First-principles data

r²SCAN run on cubic Ne (Im3̄m), at 2 gigapascals finished: electron effective mass = 0.74 m_e; vs expt.: Ne (solid, Fm-3m) at ambient pressure: electron mass 0.5 m_e (from Wannier series of Xe impurity, impurity exciton spectra)
r²SCAN run on rhombohedral Al₅As₇Ga₃P (R3m), at 4.5 gigapascals finished: electron effective mass = 0.33 m_e
TASK run on orthorhombic As₃Ga₅NP (Imm2) finished: electron effective mass = 0.10 m_e
HLE17 run on rhombohedral CaO₃Sb (R3̄) finished: electron effective mass = 0.50 m_e